compound, case, method, remark, "E(+1/0) − EV, with EV of amorphous In2O3 [eV]"
V_O–2F complex near the interface of a-HfO2 on a-In2O3, 6.5 Å from interface 1 on the amorphous In2O3 side, HISS, one site in one model; the same calculation in HSE06 missed its lab check, 1.40